Calculated properties

r2SCAN gives Sc3Cu8Ag (#156) an interband part of Im ε(ω) at a photon energy of 3 eV of 11 and an interband part of Im ε(ω) at a photon energy of 5 eV of 6.0. r2SCAN+U+rVV10 shifted to the HSE06 gap gives K3HgMn2Cl9 (#164) a direct absorption onset at α = 1 μm⁻¹ of 2.99 eV, a calculated excess of the optical onset over the energy gap of 0.17 eV, a direct absorption onset at α = 10 μm⁻¹ of 3.83 eV, an absorption coefficient at 589 nm from direct transitions of 0.00 per μm and a theoretical maximum power conversion efficiency of a 0.5 μm thick solar cell from direct absorption of 4.7 %.